Computed values

Task: estimate the PET-OMat-S (machine-learned potential) result for RuNiAl2 (space group P4/mmm) (-1.5% uniaxial strain along [100]).
Answer: atomic volume 12.8 A^3/atom

Task: estimate the HSE06@PBE result for SnSi3O8 (space group #5) (+2% (001) biaxial strain).
Answer: calculated lowest direct band-gap energy E_dir 5.328 eV

Task: estimate the HSE06@PBE result for a nanosheet of ZnGeCl6.
Answer: calculated lowest direct band-gap energy E_dir 4.054 eV

Task: estimate the DFT-r2SCAN result for Nb2W3 (space group #139).
Answer: calculated VBM–CBM gap 0.00 eV